Simulation summary

Crystal & Symmetry & Theory & Modulus of elasticity in shear [GPa] & Young's modulus (Y) [GPa] \\
\hline
monoclinic LiLaC$_{2}$O$_{6}$ & C2/c & r2SCAN+rVV10 & 37 & 99 \\
monoclinic Ca$_{5}$SrO$_{6}$ & C2/m & DFT-LDA & 81 & 199 \\
orthorhombic Mg$_{4}$Te$_{3}$Se & Pmm2 & r2SCAN+rVV10 & 14 & 38 \\
triclinic Ir$_{8}$SnNi$_{7}$La$_{16}$O$_{48}$ & P$\bar{1}$ & r2SCAN+U & 56 & 151 \\
monoclinic Ho$_{3}$CO$_{2}$ & C2/c & r2SCAN meta-GGA & 113 & 275 \\
RbSnBr3 & Pnma & r2SCAN+rVV10 & 9 & 23 \\
rhombohedral WSn$_{7}$O$_{16}$ & R$\bar{3}$ & r2SCAN meta-GGA & 94 & 245 \\
monoclinic SnCu$_{2}$Br$_{6}$ & P2$_{1}$/c & r2SCAN+rVV10 & 7 & 19 \\
tetragonal GaSrN & P4/nmm & r2SCAN meta-GGA & 19 & 51 \\
kotulskite (PdTe) & P6$_{3}$/mmc & DFT-LDA & 26 & 72 \\
triclinic NbTa$_{12}$Bi$_{3}$O$_{36}$ & P1 & r2SCAN meta-GGA & 70 & 167 \\
hexagonal PdThSi & P6$_{3}$mc & DFT (PBEsol) & 49 & 132 \\
tetragonal Rh$_{5}$Ti$_{4}$Ca & P4/mmm & r2SCAN meta-GGA & 47 & 128 \\
orthorhombic TaAgK$_{2}$Te$_{4}$ & Fddd & r2SCAN+rVV10 & 6 & 15 \\
monoclinic Nd$_{5}$Te$_{7}$ & C2/m & r2SCAN meta-GGA & 23 & 59 \\
orthorhombic PbAgBr$_{3}$ & Cmcm & r2SCAN+rVV10 & 11 & 30 \\